{"formula": "In3PAsSb", "sg": "Pmm2, orthorhombic", "xc": "HSE", "theoretical largest E_g near the Fermi energy [eV]": 0.322, "theoretical HOMO-LUMO gap [eV]": 0.322}
{"formula": "CdTlN3O6", "sg": "R3, rhombohedral", "case": "selenium incorporated on the oxygen sublattice (SeO) (site 1 of 2), 8.33% Se", "xc": "r2SCANh", "theoretical largest E_g near the Fermi energy [eV]": 2.092, "theoretical HOMO-LUMO gap [eV]": 2.092}
{"formula": "ordered CdS0.8Se0.2", "sg": "I-4, tetragonal", "xc": "RS-DDH", "theoretical largest E_g near the Fermi energy [eV]": 2.258, "theoretical HOMO-LUMO gap [eV]": 2.258}
{"formula": "ordered Sn0.5Ge0.5Se2", "sg": "P-42c, tetragonal", "case": "neutral vacancy on the selenium sublattice (VSe), 24-atom cell", "xc": "r2SCAN+D3(BJ)", "theoretical largest E_g near the Fermi energy [eV]": 0.876, "theoretical HOMO-LUMO gap [eV]": 0.876}
{"formula": "ordered PbZr0.5Ti0.5O3", "sg": "Cm, monoclinic", "case": "nitrogen incorporated on the oxygen sublattice (NO) (next to 2 Zr), 1 in 18", "xc": "optPBE-vdW", "theoretical largest E_g near the Fermi energy [eV]": 1.821, "theoretical HOMO-LUMO gap [eV]": 0.239}
{"formula": "CaTiO3", "sg": "Imma, orthorhombic", "case": "nitrogen incorporated on the oxygen sublattice (NO) (4-fold site), 1 in 24", "xc": "GGA-PBEsol", "theoretical largest E_g near the Fermi energy [eV]": 1.370, "theoretical HOMO-LUMO gap [eV]": 0.239, "experiment": "undoped CaTiO3 (Pnma): band gap 3.4 eV"}
{"formula": "Cs2OsO2F4", "sg": "I4/mmm, tetragonal", "case": "sulfur incorporated on the oxygen sublattice (SO), 1 in 8", "xc": "DD-PBE0", "theoretical largest E_g near the Fermi energy [eV]": 4.939, "theoretical HOMO-LUMO gap [eV]": 4.939}
{"formula": "In4Al3P7", "sg": "R3m, rhombohedral", "case": "neutral aluminum self-interstitial (Al_{i}), 42-atom cell", "xc": "HSE", "remark": "doubtful", "theoretical largest E_g near the Fermi energy [eV]": 0.556}
{"formula": "ordered HfSnS2.5Se1.5", "sg": "P3m1, trigonal", "xc": "vdW-DF-C09", "theoretical largest E_g near the Fermi energy [eV]": 0.574, "theoretical HOMO-LUMO gap [eV]": 0.574}
{"formula": "Ba2WO3F4", "sg": "Cc, monoclinic", "case": "phosphorus incorporated on the oxygen sublattice (PO) (site 2 of 3), 1 in 12", "xc": "r2SCANh", "theoretical largest E_g near the Fermi energy [eV]": 1.588, "theoretical HOMO-LUMO gap [eV]": 1.588, "net spin magnetization integrated over the cell [μB]": 1, "maximum local spin moment [μB]": 0.471}
{"formula": "Cd7Se3Te4", "sg": "P1, triclinic", "case": "antimony incorporated on the tellurium sublattice (SbTe) (site 2 of 4), 1 in 8", "xc": "HSE", "theoretical largest E_g near the Fermi energy [eV]": 0.864, "theoretical HOMO-LUMO gap [eV]": 0.000}
{"formula": "K2NaCrF6", "sg": "Fm-3m, cubic", "case": "tin incorporated on the chromium sublattice (SnCr), 1 in 4", "xc": "HSE", "theoretical largest E_g near the Fermi energy [eV]": 3.128, "theoretical HOMO-LUMO gap [eV]": 1.464, "net spin magnetization integrated over the cell [μB]": 10, "maximum local spin moment [μB]": 2.581}
{"formula": "tavorite LiFeSO4F", "sg": "P-1", "case": "V substituting for S, 1 in 4", "xc": "HISS", "remark": "doubtful", "theoretical largest E_g near the Fermi energy [eV]": 1.210}
{"formula": "ZnSiO3", "sg": "Ibam, orthorhombic", "case": "vanadium incorporated on the zinc sublattice, 1 in 8", "xc": "DD-PBE0", "remark": "doubtful", "theoretical largest E_g near the Fermi energy [eV]": 3.826}
{"formula": "BaCdS2", "sg": "Pnma, orthorhombic", "case": "zinc incorporated on the cadmium sublattice (ZnCd), 1 in 8", "xc": "HISS", "remark": "doubtful: this method may have relaxed the cell to another structure than the given one", "theoretical largest E_g near the Fermi energy [eV]": 3.284, "theoretical HOMO-LUMO gap [eV]": 3.284}
{"formula": "RbBeF3", "sg": "P2_12_12_1, orthorhombic", "case": "neutral vacancy on the fluorine sublattice (VF) (site 3 of 3), 40-atom cell", "xc": "GGA-PBEsol", "theoretical largest E_g near the Fermi energy [eV]": 5.248, "theoretical HOMO-LUMO gap [eV]": 0.759}